According to DFT-r2SCAN, PtSi3Sr (space group I4mm, tetragonal) has a resistivity temperature coefficient α at 300 K of 0.39 % per K, a ρ(77 K) of 2.7 μΩ·cm, a ρ_wire (8 nm, 300 K, best of three axes) of 37 μΩ·cm, a current-weighted carrier mean free path ℓ (300 K) of 7.7 nm, a Drude relaxation time at 300 K of 9.2 fs and an electron thermal conductivity ke at 300 K (WF law) of 32 W/(m·K).